First-principles data

crystal  symmetry  system  method  remark  frequency of the lowest phonon-scattering resonance, sharp or broad, determined from scattering phase shifts [THz]
4H-SiC  P63mc  W on Si's site, 4H polytype, quasi-cubic (k) Si site, neutral, 2 unpaired electrons  PBEsol (partly with r2SCAN force constants) + T-matrix  not checked against measurements; leaves out scattering by the defect's spin or reorientation; from a small supercell, whose images affect the defect strongly  2.5